hexagonal titanium mononitride in No. 187 | PBEsol | density of states within about 0.2 eV of the Fermi level: 0.682 states/eV per atom | mean Fermi velocity: 2.758 10⁵ m/s | spin polarisation near the Fermi level: 28.63 % | shear modulus (Hill average): 168.4 GPa | Young's modulus (Hill average): 419.2 GPa | largest spin moment on one atom: 0.343 μB; vs experimental value: TiN (Fm-3m): shear modulus = 173 GPa (Brillouin scattering), Young's modulus = 345 GPa